DFT results

Al3Sr2BaGe3H3 (R3); PBE (remark: doubtful: it includes the strain energy of another functional's geometry); ΔH_mix relative to BaAlGeH (P3m1) and SrAlGeH (P3m1): 3.086 meV per atom